Simulation summary

Sc₂RhAu (space group #123) was studied in MACE-MPA-0 (machine-learned potential), where its wavenumber of the lowest-lying optical phonon at the Brillouin zone centre (negative if imaginary) equals 75.10 1/cm.
Within r2SCAN meta-GGA, HfRh₂Fe (space group #123) (remark: not the ground state) is found to have a wavenumber of the lowest-lying optical phonon at the Brillouin zone centre (negative if imaginary) of 129.1 1/cm.
W₃Sn (space group #223) was studied in r2SCAN meta-GGA, where its wavenumber of the lowest-lying optical phonon at the Brillouin zone centre (negative if imaginary) equals 81.24 1/cm.
Within PET-OMat-S (machine-learned potential), ZrAgZn₂ (space group #225) is found to have a wavenumber of the lowest-lying optical phonon at the Brillouin zone centre (negative if imaginary) of 117.6 1/cm.
Within DFT-LDA, ordered Sn₀.₅Ge₁.₅C (space group #156) (under 7.5 GPa) is found to have a wavenumber of the lowest-lying optical phonon at the Brillouin zone centre (negative if imaginary) of 66.66 1/cm.
BaZrSi2O7 (space group C2) (on the lattice of SrZrSi2O7) was studied in DFT (PBEsol), where its wavenumber of the lowest-lying optical phonon at the Brillouin zone centre (negative if imaginary) equals -27.18 1/cm, its ε_∞ (isotropic average) equals 3.584 and its mean long-wavelength refractive index equals 1.893.
Within vdW-DF3-opt2, SrZn2In (space group F-43m) (on the lattice of SrMg2In) is found to have a wavenumber of the lowest-lying optical phonon at the Brillouin zone centre (negative if imaginary) of 35.26 1/cm.
Sn₇SSe₅Te (space group #160) was studied in PET-OMat-S (machine-learned potential), where its wavenumber of the lowest-lying optical phonon at the Brillouin zone centre (negative if imaginary) equals 15.75 1/cm.
VRuCo₂ (space group #123) was studied in PET-OMat-S (machine-learned potential), where its wavenumber of the lowest-lying optical phonon at the Brillouin zone centre (negative if imaginary) equals 166.2 1/cm.
Within AM05, MgCd2S3 (space group P-3m1) is found to have a wavenumber of the lowest-lying optical phonon at the Brillouin zone centre (negative if imaginary) of 77.20 1/cm, an ε_∞ (isotropic average) of 7.762, a mean long-wavelength refractive index of 2.786 and a birefringence n_∥ − n_⊥ relative to the optic axis of -0.021.
Within rVV10, Hf2S3Se (space group Pm) (-2.25% biaxial strain in the (100) plane) is found to have a wavenumber of the lowest-lying optical phonon at the Brillouin zone centre (negative if imaginary) of 56.01 1/cm.
Within PET-OMat-S (machine-learned potential), LiScNiSi (space group #216) ((001)-plane biaxial strain: +2.4%) is found to have a wavenumber of the lowest-lying optical phonon at the Brillouin zone centre (negative if imaginary) of 196.4 1/cm.
Within optPBE-vdW, Ba₂GeI₆ (space group #166) is found to have a wavenumber of the lowest-lying optical phonon at the Brillouin zone centre (negative if imaginary) of -60.64 1/cm.
Within rev-vdW-DF2, SbP₅ (space group #8) is found to have a wavenumber of the lowest-lying optical phonon at the Brillouin zone centre (negative if imaginary) of 84.54 1/cm, an average lattice thermal conductivity at 300 K of 8.031 W/m·K and a Tr(κ_L)/3 at 300 K with zero isotopic mass variance of 8.073 W/m·K.
Na₂K₂SSe (space group #99) was studied in DFT (PBEsol) (remark: doubtful: two programs disagree under PBEsol), where its wavenumber of the lowest-lying optical phonon at the Brillouin zone centre (negative if imaginary) equals -59.97 1/cm.
ZnSc₂InN (space group #123) (fixed MgSc₂InN cell) was studied in DFT (PBEsol), where its wavenumber of the lowest-lying optical phonon at the Brillouin zone centre (negative if imaginary) equals 43.14 1/cm, its phonon-limited basal-plane resistivity at 300 K equals 40.78 uOhm cm, its phonon resistivity ρ_ph parallel to c at T = 300 K equals 60.54 uOhm cm, its electron-phonon coupling strength λ equals 0.419 and its electron mean free path (EMFP) at 300 K equals 5.207 nm.
Within PET-OMAD-S (machine-learned potential), SrZrO₃ (space group #161) is found to have a wavenumber of the lowest-lying optical phonon at the Brillouin zone centre (negative if imaginary) of -30.80 1/cm.
CuIn₂PSe₂ (space group #119) was studied in DFT (PBEsol), where its wavenumber of the lowest-lying optical phonon at the Brillouin zone centre (negative if imaginary) equals 48.88 1/cm, its average lattice thermal conductivity at 300 K equals 11.18 W/m·K, its lattice thermal conductivity perpendicular to the c axis at 300 K equals 11.91 W/m·K and its Tr(κ_L)/3 at 300 K with zero isotopic mass variance equals 11.27 W/m·K.
Y₂SnN₂ (space group #139) was studied in MACE-MPA-0 (machine-learned potential) (remark: doubtful: it relaxed to a cell whose proportions differ from the given one's by over 8%), where its wavenumber of the lowest-lying optical phonon at the Brillouin zone centre (negative if imaginary) equals -81.32 1/cm.
Rb2CdZrO4 (space group I-4) (on the lattice of K2CdZrO4) was studied in HSE06 hybrid DFT (remark: doubtful: it relaxed to a cell whose proportions differ from the given one's by over 8%), where its wavenumber of the lowest-lying optical phonon at the Brillouin zone centre (negative if imaginary) equals 74.87 1/cm.
CaRh₂GaSi (space group #107) was studied in HSE06 hybrid DFT, where its wavenumber of the lowest-lying optical phonon at the Brillouin zone centre (negative if imaginary) equals 158.6 1/cm.
ScVO4 (space group P2/c) was studied in r2SCAN meta-GGA, where its wavenumber of the lowest-lying optical phonon at the Brillouin zone centre (negative if imaginary) equals 72.06 1/cm, its average lattice thermal conductivity at 300 K equals 3.845 W/m·K and its Tr(κ_L)/3 at 300 K with zero isotopic mass variance equals 3.846 W/m·K.
Within optB88-vdW, 3R graphite (C) (+1.12% shear deformation between [11̄00] and [112̄0]) is found to have a wavenumber of the lowest-lying optical phonon at the Brillouin zone centre (negative if imaginary) of 843.1 1/cm.
TiRu₅ (space group #65) was studied in DFT (PBEsol), where its wavenumber of the lowest-lying optical phonon at the Brillouin zone centre (negative if imaginary) equals 111.2 1/cm.